At the r²SCAN+rVV10//rev-vdW-DF2 level, the reaction MoO2Cl2(g) + 10 SiHCl3(g) → MoSi2(s) + 8 SiCl4(g) + 3 H2(g) + 2 H2O(g) (remark: this method missed its lab check, putting depositions too far uphill) shows an E_elec(products) − E_elec(reactants) of -2.74 eV, a ΔG at 200 °C with each gas at 1 bar of -2.79 eV, a ΔG at 300 °C with each gas at 1 bar of -2.84 eV and a ΔG at 400 °C with each gas at 1 bar of -2.88 eV. According to RPBE//rev-vdW-DF2, the reaction Cu(hfac)2(g) + SiH(CH3)3(g) → Cu(s) + Si(CH3)3(OC(CF3)(CHC(CF3)(O)))(g) + Hhfac(g) (Hhfac: hexafluoroacetylacetone (enol), hfac: hexafluoroacetylacetonate) (remark: this method missed its lab check, putting depositions too far uphill) has an E_elec(products) − E_elec(reactants) of -1.20 eV, a ΔG at 200 °C with each gas at 1 bar of -1.29 eV, a ΔG at 300 °C with each gas at 1 bar of -1.33 eV and a ΔG at 400 °C with each gas at 1 bar of -1.36 eV. According to optB88-vdW//rev-vdW-DF2, the reaction ZrF4(g) + 4 SiH2I2(g) → ZrSi2(s) + 2 SiF2(g) + 4 H2(g) + 8 I(g) (remark: this method missed its lab check, putting depositions too far uphill) has an E_elec(products) − E_elec(reactants) of 16.28 eV, a ΔG at 200 °C with each gas at 1 bar of 11.68 eV, a ΔG at 300 °C with each gas at 1 bar of 10.75 eV and a ΔG at 400 °C with each gas at 1 bar of 9.81 eV.